First-principles data

Ta2NbMo5 (#139), Ti incorporated on the Nb sublattice, on 1 of 4 sublattice sites
functional: HSE06
substitution energy E_sub: 0.25 eV

Hf2Nb2Zn (1 1 0) surface (#139), 9.4 Å thick film
functional: LDA
remark: doubtful: it includes the strain energy of another functional's geometry
surface formation energy: 2.12 J/m²

Ta11Nb (#65), Pb incorporated on the Ta sublattice (site 2 of 5), 9.09% Pb doping
functional: HSE06
density of electronic states g(E) within roughly 0.4 eV on either side of the Fermi level: 0.687 states/eV per atom

AlSnS2 (#166)
functional: MACE-MPA-0 (machine-learned potential)
B0: 58 GPa

gamma′-Pt3Al, Si incorporated on the Pt sublattice, 8.33% Si doping
functional: LAK
density of electronic states g(E) within roughly 0.4 eV on either side of the Fermi level: 0.236 states/eV per atom

NbW3S6Se2 (P-6m2), neutral W vacancy (site 2 of 2), 36-atom cell
functional: GFN1-xTB (tight binding)
density of electronic states g(E) within roughly 0.4 eV on either side of the Fermi level: 0.408 states/eV per atom

ZnCd4Se2Te3 (#8)
functional: PET-OMat-S (machine-learned potential)
formation energy from the elements: -0.51 eV per atom

TiRuCoAl (1 1 0) surface (#216), 6.3 Å thick film
functional: r2SCAN
surface formation energy: 2.75 J/m²

La2WO6 (#14)
functional: PBEsol
B0: 58 GPa

ScZr5N6 (#12), O incorporated on the N sublattice (site 1 of 2), on 1 of 18 sublattice sites
functional: HSE06
substitution energy E_sub: -1.44 eV

Ti2TaNbO8 (Immm)
functional: PBEsol
remark: doubtful
formation energy from the elements: -2.90 eV per atom

MgNi2P2 (1 0 0) surface (#139), 11.5 Å thick film
functional: HSE06
remark: doubtful: it includes the strain energy of another functional's geometry
surface formation energy: 1.11 J/m²